compound & symmetry & case & method & result \\
\hline
CuFePt & Imm2 & - & hybrid DFT (HSE06) & electronic density of states near the Fermi level (within about 0.2 eV) 0.336 states/eV per atom; spin polarisation of the electronic states near the Fermi level -37.28 %; largest atomic spin magnetic moment 3.492 Bohr magnetons \\
AlCu$_{4}$Ti & Cmmm & - & PET-MAD-S 1.6 (machine-learned potential) & enthalpy of formation -0.20 eV/atom \\
(110) AuLa$_{8}$Zn$_{2}$ surface & C2/m & slab thickness = 10.0 Å & DFT-PBEsol & electronic density of states near the Fermi level (within about 0.2 eV) 1.340 states/eV per atom \\
AlCTi$_{2}$ MAX phase & - & fluorine-for-carbon substitution, 1 of 8 replaced & hybrid DFT (HSE06) & substitution energy E$_{sub}$ -0.57 eV \\